Calculated properties

| Crystal | Theory | Remark | Binding energy of the free neutral atom to the sheet (positive if bound) [eV] |
|---|---|---|---|
| Pt atom adsorbed on the surface of a freestanding 1T-HfS2 monolayer | rev-vdW-DF2 | not checked against measurements | 4.62 |
| an adatom of Sn on free-standing monolayer 2H-MoTe2 | r2SCAN+rVV10 | not checked against measurements | 1.20 |